1. low-density a-InGaZnO₄ (ρ = 5.53 g/cm³), O atom (bonded to 1 In and 2 Ga; 2.64 Å from the defect) at an O vacancy (charge 0; the missing O was bonded to 2 In and 1 Ga; nearest metals Ga at 1.8 Å, In at 1.8 Å, In at 2.7 Å, Ga at 2.9 Å and Zn at 3.3 Å): LAK on r2SCAN geometries (remark: such values missed their lab check; a learned potential made the glass) ¹⁷O NMR quadrupolar coupling parameter C_Q 5.02 MHz